A neutral vacancy on the In sublattice (site 2 of 5) in trigonal In5GaN6 (space group P3m1, No. 156) (vs. pure elements, 36 atoms/cell) was studied in PBE+D3 (remark: doubtful: it includes the strain energy of another functional's geometry), where its formation energy equals 6.1 eV.
An atomically thin sheet of monoclinic Hf2ZrTiS8 (space group P2/m, No. 10) (2L) was studied in PBE+D3(BJ), where its cleavage energy equals 0.4 J/m².
a trigonal Ga3PAs2(11-20) slab (space group P3m1, No. 156) (3.9 Å thick layer) was studied in PBE0@PBE, where its computed band gap equals 3.0 eV.
a tetragonal NaCuSe(100) slab (space group P4/nmm, No. 129) (4.0 Å thick layer) was studied in PBEsol, where its electron affinity equals 2.7 eV.
Within r2SCAN+D3(BJ), substitutional Sb on the Se site (next to 3 Ti) in trigonal TiMoS2Se2 (space group P3m1, No. 156) (site fraction 1/8) is found to have a lattice constant a of 3.283 Å, a lattice constant c of 12.83 Å, a mean distance from the doped site to its 3 nearest neighbours of 2.950 Å and a change in volume per atom of 0.909 %.
Within PBE, the (11-20) surface of MgHgSeTe (space group R3m) (4.4 Å film) (remark: doubtful: it includes the strain energy of another functional's geometry) is found to have a surface energy of 0.2 J/m².
Within LAK, substitutional Fe on the Ni site in cubic CoNi3Si8 (space group Pm-3m, No. 221) (site fraction 1/12) (remark: doubtful) is found to have a density of states within about 0.4 eV of the Fermi level of 0.137 states/eV per atom.
Within PBEsol, monoclinic zirconium titanate (space group P2/c, No. 13) is found to have a shortest distance between two atoms of 1.917 Å.